Calculated properties

When a neutral Bi atom on Ge's site in Ge(111) surface covered with adsorbed hydrogen (1.25 nm² simulation cell) is calculated with RPBE//r2SCAN+rVV10 (remark: r2SCAN+rVV10 missed its lab check), the 8th-to-top-layer segregation energy (negative if favourable) is 0.03 eV, the segregation energy E(L2) − E(L8) is 0.12 eV, the segregation energy to the third atomic layer, referenced to the eighth layer (negative if favorable) is -0.02 eV, the layer-8-to-layer-4 segregation energy, negative if favored is 0.01 eV and the segregation energy from the eighth atomic layer to the top atomic layer, with that site's H gone to the gas as ½ H<sub>2</sub> (negative if favourable) is -1.53 eV.